## HF attack on cluster-modeled low-k organosilicate (Si(OSiH3)2(OH)-CH3) in water with Si-C bond rupture, 3 extra explicit H2O, [etchant] = 1 M, associative pathway
ωB97M-V/SMD//B3LYP-D4 results
remark: this method missed its lab check
electronic energy of the reactant complex relative to the isolated reactants: -34.6 kJ mol⁻¹
electronic energy ΔE of transition state 1 (2 hydrogen transfers and Si–F bond formation) referenced to the free reactants: 5.9 kJ mol⁻¹
adduct-intermediate electronic energy measured from the reactants at infinite separation: -6.9 kJ mol⁻¹
relative electronic energy of transition state 2 (Si-C scission and H transfer, separated reactants as zero): 104.5 kJ mol⁻¹
electronic energy of the post-reactive complex measured from the reactants at infinite separation: -137.0 kJ mol⁻¹

## gas-phase dissociation BMe2(OH) → BMe(OH) + CH3
ωB97M-V//ωB97X-D3(BJ) results
remark: not checked against measurements
BDE at 0 K: 4.47 eV

## p(2×1)-O/Mo(110) (0.5 ML, threefold hollow), surface Mo atom (bonded to 2 O and 10 Mo, and to Cl of the adsorbate; 1.1 Å below the adsorbate-free surface's top heavy atom) beside intact adsorbed TiCl4, surface concentration Γ = 0.89 nm⁻²
r²SCAN+rVV10 results
remark: partly dissociated, with a bond stretched by over 18%; at best metastable, as a reacted form is lower
minimum Mo–O bond length: 2.04 angstrom
Mo-O bond length (max): 2.06 angstrom
minimum bond distance r_min(Mo–Mo): 2.63 angstrom
longest Mo–Mo bond length: 3.15 angstrom
distance from surface Mo to the bonded Cl atom of the adsorbate: 2.86 angstrom

## rhodium metal [Fm-3m], Ag substituting for Rh at the (111) coherent twin boundary
r2SCAN results
remark: this method missed its lab check
Δγ per 1% of sites (dilute random solution estimate): -0.9 mJ/m²